Simulation summary

| formula | space group | system | functional | remark | result |
|---|---|---|---|---|---|
| Ga2O3 (amorphous) | - | reaction Ga-O + H2S → Ga-SH + H-O of one molecule with one Ga-O bond, at one 1.85 Å bond picked as typical, with the attacked Ga bonded to 5 O, and the leaving O to 2 Ga at an angle of 126° to the bond | r2SCAN+rVV10 | this method missed its lab check on reaction energies; a learned potential made the glass; other bonds change too; the search is unsure in glasses with a metal; the attacked bond doesn't fully break | reaction energy ΔE referenced to the isolated molecule and the bare glass, negative if favorable 0.66 eV |
| hydroxylated m-HfO2(001) at a bridging OH coverage of 7.6 nm⁻² | - | Cl atom (bonded to Hf, and to Hf of the surface) of intact adsorbed HfCl4, coverage 0.95 per nm² | PBEsol ΔSCF on r2SCAN+rVV10 geometries | its lab check passed, but had no case like this; partly dissociated, with a bond stretched by over 18% | BE(Cl 2p3/2) relative to E_vac of the surface prior to adsorption (single-line experimental calibration) 203.35 eV |
| amorphous In-Ga-Zn oxide (In:Ga:Zn = 1:3:2) | - | Ga atom (bonded to 4 O; 3.71 Å from the defect) at interstitial H (charge +1; as a hydroxyl; nearest metals Ga at 2.4 Å, Zn at 2.6 Å, In at 3.0 Å, Ga at 3.1 Å and Zn at 3.3 Å) | r²SCAN | such values missed their lab check; a learned potential made the glass | gallium-71 quadrupolar coupling C_Q -15.4 MHz; ηQ 0.67 |
| β-Si3N4(0001) with 6.0 NH2 and 6.0 NH per nm² | - | reaction N-SiI3* + NH3 → N-SiI2(NH2)* + HI (co-reactant's ligand exchange; following N-H* + SiI4 → N-SiI3* + HI; the grafted Si is bonded to one NH of the surface), 1.50 nm² cell | transition-state theory on rev-vdW-DF2//r2SCAN+rVV10 | r2SCAN+rVV10 missed its lab check on barriers | log10(kf/s⁻¹) at 300 °C starting from the adsorbed pre-reaction complex 8.5; log10(kf/s⁻¹) at 400 °C starting from the adsorbed pre-reaction complex 9.1 |
| orthorhombic Sb2Se3 | - | F interstitial | r2SCAN+rVV10 with HSE06 band edges | a lower state may be missing | most positive thermodynamically stable charge state 1 e; lower end of the stable charge-state range -1 e |
| Ga1 N1 | - | complex of a F substitutional on N and a P substitutional on N, charge +1, spin 1/2, about C1 symmetry, nucleus: N with 4 Ga at 1.92 to 1.96 Å, 3.43 Å from the atom with the most spin, mean of 2 alike | HSE06 | this charge is never the stable one | a_iso(¹⁴N) 19.1 MHz; axial part b of the ¹⁴N hyperfine interaction (A∥ = a_iso + 2b) 2.84 MHz; net unpaired spin inside the atomic Voronoi polyhedron 0.061 electrons; spin-up minus spin-down s occupation in the atom's PAW sphere 0.007 electrons; Np↑ − Np↓ in the atom's PAW sphere 0.036 electrons |
| B1 N1 | F-43m, #216 | Ni substitutional on B, charge 0, spin 3/2, about Td symmetry, nucleus: Ni with 4 N at 1.79 Å, part of the defect and with the most spin | HSE06 | transition-metal guests' couplings missed their lab check; much of the isotropic part may be the PAW potential's error; the orbital term is left out, and may be large | smallest-magnitude principal value of the ⁶¹Ni hyperfine tensor 53.9 MHz; principal component of A(⁶¹Ni) with the second-largest absolute value 53.9 MHz; largest-magnitude principal value of the ⁶¹Ni hyperfine tensor 53.9 MHz; core-electron contribution to the isotropic hyperfine constant A_iso of nickel-61 50.2 MHz |
| zinc-blende InP | F-43m | Cd on In's site next to Si on In's site, charge 0, Cs symmetry, local vibrational mode: the 8th highest of 8 found about its light atoms, in a phonon gap | r²SCAN | further local modes may be missing | lesser of the fractional contributions to the mode kinetic energy from the 2 P neighbours 2.32 Å away from the Si of the defect 0.03; angle of the mode eigenvector to a ⟨110⟩ axis at the defect's silicon atom 10 ° |
| near-interface H interstitial in GeO2/Ge(001) | - | 0.1 Å into the Ge from interface 2, bonded to 1 O at charge +1, bonded to 1 O at charge -1 | HSE06 | one site in one model; the H stays a proton, with its electrons on the stack's own atoms | total spin magnetic moment (q = -1) 0.00 Bohr magnetons; nearest-neighbour distance of the H atom (H–O), q = -1 0.978 Å; IAO partial charge on H (charge state -1) 0.38 e |
| Al1 N1 | - | complex of a Mg substitutional on Al and an O substitutional on N, charge +1, spin 1/2, about Cs symmetry, nucleus: Al with 4 N at 1.87 to 1.91 Å, 1.91 Å from the atom with the most spin, mean of 2 alike | HSE06 | - | quadrupole coupling constant CQ(²⁷Al) 5.70 MHz; quadrupolar asymmetry parameter ηQ 0.47; net unpaired spin inside the atomic Voronoi polyhedron -0.005 electrons; spin-up minus spin-down s occupation in the atom's PAW sphere -0.003 electrons; Np↑ − Np↓ in the atom's PAW sphere -0.005 electrons; integrated d spin density inside the atomic PAW sphere 0.004 electrons |
| Ru substitution at W paired with a neighbouring H adatom, free-standing 2D 2H-WSe2 | - | - | HSE06 | the same atoms are lower as another defect; such sites, shapes and spins missed their lab check | net spin magnetic moment (q = 0) 1 Bohr magnetons; nearest-neighbour Ru–Se distance in charge state 0 2.40 Å; Bader charge of the Ru atom in charge state 0 0.23 e; nearest-neighbour H–Se distance in charge state 0 1.50 Å; z(H) − z(outer atomic plane), charge state q = 0 1.15 Å; Bader charge of the H atom in charge state 0 -0.12 e |
| 4H-SiC | - | complex of a S substitutional on C and a C interstitial, on the hexagonal site of C, net spin 0 μB at charge 0 and 1 μB at charge -1 | HISS | it has rearranged away from the named sites; this method missed its lab check | transition level ε(0/-1) measured from the VBM 3.45 eV; transition level ε(0/-1) measured down from the CBM 0.23 eV |